Calculated properties

Ba2TiSnO6 (space group P4/mmm), +1% uniaxial strain along [001]; PBE; mean transverse normal strain -0.250 %
L10 PtMn, +2% uniaxial strain along [001]; PBEsol (remark: doubtful: the run may have ended in a false, metastable or unconverged electronic or spin state); mean transverse normal strain -0.718 %
NdMn2Si2 (space group I4/mmm), -1% uniaxial strain along [001]; PBEsol; mean transverse normal strain 0.324 %
Ge1 Si5 (space group P3m1), -1% uniaxial strain along [0001]; PBE; mean transverse normal strain 0.164 %
Br1 Cl3 Cu4 (space group P3m1), -1.2% uniaxial strain along [1-100]; PBEsol (remark: doubtful); mean transverse normal strain 0.507 %
Mn1 Re1 Sb2 Yb1 (space group P3m1), +0.75% uniaxial strain along [0001]; PBE; mean transverse normal strain -0.337 %
La1 Mn2 Si2 (space group I4/mmm), +3% uniaxial strain along [110]; PBE; mean transverse normal strain -0.757 %
Si7 Sn3 (space group R3m), +3% uniaxial strain along [11-20]; PBEsol; mean transverse normal strain -0.809 %
Au1 Cu1 Sn8 (space group C222), +0.5% uniaxial strain along [010]; PBE (remark: doubtful: the k-mesh, or the interpolation on it, may be too coarse); mean transverse normal strain -0.189 %
LaCuOS (space group P4/nmm), +1.5% uniaxial strain along [110]; PBEsol; mean transverse normal strain -0.499 %
wurtzite ZnO, -1% uniaxial strain along [1-100]; LDA; mean transverse normal strain 0.372 %
Mg1 O2 Zn1 (space group P3m1), -0.5% uniaxial strain along [1-100]; PBE; mean transverse normal strain 0.173 %